crystal & case & method & remark & result \\
\hline
(100)-oriented silicon (2×1 surface, 1 NH₂ + 1 H on each dimer, all NH₂ on one side of the dimer row) & etch step (*Si)2(*SiH)Si(NH2) + HCl(g) → (*Si)2SiCl(NH2) + *SiH2 (HCl breaking the Si-Si dimer bond), 1.18 nm² surface cell & transition-state theory on HSE06-D3(BJ)//r2SCAN+rVV10 with a ωB97M-V cluster correction & r2SCAN+rVV10 missed its lab check on barriers; a higher saddle may lie on the way; a proton is already shared or passed in the adsorbed state & decadic logarithm of the barrier-crossing rate constant in s⁻¹ from the adsorbed state at 25 °C -11.8; decadic logarithm of the barrier-crossing rate constant in s⁻¹ from the adsorbed state at 250 °C -0.9; decadic logarithm of the barrier-crossing rate constant in s⁻¹ from the adsorbed state at 600 °C 5.0 \\
H/Ge(111) at a coverage of one H on every top-layer Ge atom & etch step (*Ge)GeCl3 → *GeCl + GeCl2(g) (GeCl2 leaving; once the site has reacted with 2 HCl), 1.25 nm² surface cell & transition-state theory on HSE06-D3(BJ)//r2SCAN+rVV10 with a ωB97M-V cluster correction & r2SCAN+rVV10 missed its lab check on barriers & base-10 logarithm of the rate constant k (s⁻¹) for crossing the activation barrier at 25 °C -2.3; base-10 logarithm of the rate constant k (s⁻¹) for crossing the activation barrier at 250 °C 4.4; base-10 logarithm of the rate constant k (s⁻¹) for crossing the activation barrier at 600 °C 8.1 \\
(0001) surface of β-Si₃N₄ terminated by OH (6.0 nm⁻²) and NH (6.0 nm⁻²) & etch step (*N)2(*NH)Si(OH) + H2O(g) + H2O(g) → (*N)2Si(OH)2···*NH2 + H2O(g) (H2O adding across the Si-N back bond (to *NH), with a second H2O as the proton's relay), 1.50 nm² surface cell & transition-state theory on r2SCAN+rVV10 & this method missed its lab check on barriers; a higher saddle may lie on the way; the surface is metastable, as it has a lower form & decadic logarithm of the barrier-crossing rate constant in s⁻¹ from the adsorbed state at 25 °C -35.0; decadic logarithm of the barrier-crossing rate constant in s⁻¹ from the adsorbed state at 250 °C -15.0; decadic logarithm of the barrier-crossing rate constant in s⁻¹ from the adsorbed state at 600 °C -4.5 \\
NH₂-terminated α-cristobalite SiO₂(101) (4.9 groups per nm²) & reaction N-H* + MgCp2 → N-Mg(C5H5)* + CpH (first ligand exchange), 1.63 nm² supercell & transition-state theory on HSE06-D3(BJ)//r2SCAN+rVV10 & r2SCAN+rVV10 missed its lab check on barriers; the surface is metastable, as it has a lower form & decadic logarithm of the unimolecular rate constant (s⁻¹) for reaction of the adsorbed complex at 100 °C 1.6; decadic logarithm of the unimolecular rate constant (s⁻¹) for reaction of the adsorbed complex at 200 °C 4.0; decadic logarithm of the unimolecular rate constant (s⁻¹) for reaction of the adsorbed complex at 300 °C 5.6; decadic logarithm of the unimolecular rate constant (s⁻¹) for reaction of the adsorbed complex at 400 °C 6.7 \\
otherwise clean 2×1 surface of fully strained Si₀.₅Ge₀.₅(001) on Si, in-plane strain −2.0% & reaction NH* → N* + H* (decomposition of an adsorbed fragment; the group's H moves to a surface Ge atom that is two bonds from its site) bridging the two atoms of one dimer (Si and Si), 2.36 nm² surface cell & transition-state theory on HSE06-D3(BJ)//r2SCAN+rVV10 & r2SCAN+rVV10 missed its lab check on barriers; one random arrangement of the alloy & log₁₀ of the first-order rate constant for barrier crossing at 400 °C, in s⁻¹ -2.8; log₁₀ of the first-order rate constant for barrier crossing at 600 °C, in s⁻¹ 0.8; log₁₀ of the first-order rate constant for barrier crossing at 800 °C, in s⁻¹ 3.1; log₁₀ of the first-order rate constant for barrier crossing at 1000 °C, in s⁻¹ 4.7 \\